According to MEAM (force field), PdNi2 (P-3m1) has a C44 of 56.39 GPa, a ν_VRH of 0.335, a longitudinal sound velocity vl (polycrystalline) of 5.308 km s⁻¹, a shear sound speed (polycrystalline) of 2.643 km s⁻¹ and a Debye characteristic temperature from elastic data of 380.9 K. At the PET-OMat-S (machine-learned potential) level, trigonal LaZrNi₂Ge₂ (P3̄m1) shows a C44 of 49.97 GPa, a ν_VRH of 0.284, a longitudinal sound velocity vl (polycrystalline) of 4.833 km s⁻¹, a shear sound speed (polycrystalline) of 2.656 km s⁻¹ and a Debye characteristic temperature from elastic data of 333.1 K. At the PET-OMAD-S (machine-learned potential) level, tetragonal CuSnSb₂ (I4̄2d) shows a C44 of 8.52 GPa and a ν_VRH of 0.447. At the MACE-MPA-0 (machine-learned potential) level, tetragonal Y₄HfRh₅ (P4/mmm) shows a C44 of 37.42 GPa, a ν_VRH of 0.347, a longitudinal sound velocity vl (polycrystalline) of 4.345 km s⁻¹, a shear sound speed (polycrystalline) of 2.101 km s⁻¹ and a Debye characteristic temperature from elastic data of 259.9 K. According to MACE-MPA-0 (machine-learned potential), trigonal PbBi₂O₆ (P3̄1m) has a C44 of 28.98 GPa, a ν_VRH of 0.299, a longitudinal sound velocity vl (polycrystalline) of 3.678 km s⁻¹, a shear sound speed (polycrystalline) of 1.968 km s⁻¹ and a Debye characteristic temperature from elastic data of 255.8 K. According to PET-OMAD-S (machine-learned potential), tetragonal BaRuZnP (P4/nmm) has a C44 of 6.12 GPa and a ν_VRH of 0.321. According to MACE-MPA-0 (machine-learned potential), tetragonal LiCdPSe₄ (I4̄) has a C44 of 8.94 GPa, a ν_VRH of 0.332, a longitudinal sound velocity vl (polycrystalline) of 2.738 km s⁻¹, a shear sound speed (polycrystalline) of 1.372 km s⁻¹ and a Debye characteristic temperature from elastic data of 150.2 K. At the HSE12 level, tetragonal LiSrSb (P4/nmm) shows a C44 of 28.16 GPa, a ν_VRH of 0.207, a longitudinal sound velocity vl (polycrystalline) of 4.040 km s⁻¹, a shear sound speed (polycrystalline) of 2.455 km s⁻¹ and a Debye characteristic temperature from elastic data of 267.0 K.